AlRu₂YSi in I4mm, tetragonal
functional: r2SCAN meta-GGA
cell volume per atom: 17.3 Å³ per atom

zinc-blende BeSe in F-43m
functional: HSE06 hybrid DFT
cell volume per atom: 17.0 Å³ per atom

Ag₃Cu₃NbTa in P4mm, tetragonal
functional: DFT (PBEsol)
bulk modulus K: 167 GPa

ordered ZnS₀.₂Se₀.₈ in I4/mmm, tetragonal
functional: MACE-MPA-0 (machine-learned potential)
G_Hill: 35.88 GPa
Young's modulus (Voigt–Reuss–Hill average): 92.01 GPa
elastic constant C11: 119.8 GPa
elastic constant C12: 41.99 GPa
elastic constant C13: 49.45 GPa
elastic constant C33: 112.1 GPa

Hf2NbV5S12 in P1, +3.6% biaxial strain in the (001) plane
functional: MACE-MPA-0 (machine-learned potential)
remark: without LO-TO splitting
highest phonon wavenumber at q = 0 (without LO–TO splitting): 379 cm⁻¹

KAsF₄ in C2, monoclinic, (001) biaxial strain, ε = -0.75%
functional: r2SCAN+D3(BJ)-ATM
remark: without LO-TO splitting
highest phonon wavenumber at q = 0 (without LO–TO splitting): 619 cm⁻¹

RuCo2Ga in Fm-3m, on the lattice of FeCo2Ga
functional: DFT (PBEsol)
remark: without LO-TO splitting
highest phonon wavenumber at q = 0 (without LO–TO splitting): 272 cm⁻¹

Ag₄FrBr₅ in Immm, orthorhombic, with the lattice vectors of FrK₄Br₅
functional: DFT (PBEsol)
remark: without LO-TO splitting
highest phonon wavenumber at q = 0 (without LO–TO splitting): 216 cm⁻¹